bare Mo(110), one impact of a neutral 25 eV Ne atom, incident along the normal, aimed at a point 0.1 Å from the highest Mo atom, on a line that passes 0.10 Å from Mo at the top and 1.47 Å from Mo 2.1 Å below the top, slab at 0 K / r2SCAN molecular dynamics (remark: one trajectory, not a mean) / kinetic energy of the reflected Ne: 12.19 eV / share of its energy that the reflected Ne keeps: 48.8 % / exit angle of the reflected Ne (from the normal): 10 degrees / scattering angle of the reflected Ne (from its incident direction): 170 degrees